PBE0@PBE predicts that GeSn3S5Se3 in Pm (+1.6% biaxial strain in the (001) plane, other dimensions held) has a calculated Eg of 1.81 eV.